| Crystal | Symmetry | System | Method | Remark | γ_surf [J m-2] | expt. |
|---|---|---|---|---|---|---|
| monoclinic Fe3Ni2(110) | C2/m | 7.5 Å thick layer | PBEsol | - | 2.79 | - |
| tetragonal IrPtO4(100) | P-421m | 6.9 Å thick layer | PBE | - | 1.41 | - |
| orthorhombic Ta3CN2(010) | Amm2 | 9.2 Å thick layer | LDA | doubtful: it includes the strain energy of another functional's geometry | 3.82 | - |
| orthorhombic Ru2Pt(010) | Immm | 5.7 Å thick layer | SevenNet-l3i5 (machine-learned potential) | - | 2.48 | - |
| tetragonal CuAl(110) | P4/mmm | 10.3 Å thick layer | PBE | - | 1.12 | - |
| rammelsbergite (nickel diarsenide) | - | (100) surface plane, 11.8 Å thick layer | LDA | doubtful: it includes the strain energy of another functional's geometry | 1.64 | - |
| dhcp Al | P63/mmc | (0001) surface, 11.8 Å film | r2SCAN | doubtful: it includes the strain energy of another functional's geometry | 0.93 | Al (Fm-3m): mean surface energy = 1.14 J/m² (at 23-32% of melting temperature, possibly oxidized surface, void annealing) |
| monoclinic TiWNi4(100) | C2/m | 11.7 Å thick layer | PBE | - | 2.48 | - |
| La2Sb | I4/mmm | (100) surface, 4.7 Å film | r2SCAN | doubtful: it includes the strain energy of another functional's geometry | 0.85 | - |
| 2H-silver(0001) | - | 7.2 Å thick layer | SCC-DFTB (tight binding) | - | 1.11 | Ag (Fm-3m): mean surface energy = 1.14 J/m² |
| rock-salt SnSe | Fm-3m | (110) surface, 6.3 Å film | LDA | - | 0.64 | - |
| orthorhombic Ti2TaAl3(110) | Pmmm | 6.9 Å thick layer | RPBE | doubtful: it includes the strain energy of another functional's geometry | 1.74 | - |
| TiWAl4 | Amm2 | (010) surface, 7.7 Å film | PBE | - | 1.72 | - |
| monoclinic ordered Hf0.5Ti0.5GeSi(100) | C2 | 8.7 Å thick layer | MACE-MPA-0 (machine-learned potential) | - | 1.45 | - |
| trigonal magnesium germanium nitride(11-20) | P3m1 | 4.8 Å thick layer | SevenNet-l3i5+D3(BJ) (machine-learned potential) | - | 1.59 | - |
| rhombohedral ordered Cd0.5Zn0.5S0.5Se0.5(11-20) | R3m | 4.1 Å thick layer | PET-OMAD-S+D3(BJ) (machine-learned potential) | - | 0.56 | - |